Calculated properties

crystal, space group, functional, ΔHf [eV/atom], lab value
TbIrIn5, P4/mmm, DFT-r2SCAN, -0.5, -
zinc-blende manganese telluride, -, r2SCAN+rVV10, -0.5, "MnTe (NiAs type, P63/mmc): formation enthalpy -111.3 kJ/mol"
RhBO3, R-3c, DFT-r2SCAN, -1.8, -
Li4Fe3Cr3Sb2O16, Cm, r2SCAN+U, -2.1, -
Mo3Mn3B4, Amm2, DFT-r2SCAN, -0.4, -
L21 Ni2ZnGe, -, DFT-PBEsol, -0.3, -
CsCrV2O7, P2/c, DFT-r2SCAN, -2.5, -
schafarzikite-type NiSb2O4, -, r2SCAN+U, -1.4, -
Mn2Pt5Ga, Cmmm, DFT-r2SCAN, -0.7, -
half-Heusler YNiSb, -, DFT-r2SCAN, -1.0, -
HfMoN2, P63/mmc, DFT-HSE06, -0.8, -
Sc3MnNi8, R3m, DFT-r2SCAN, -0.4, -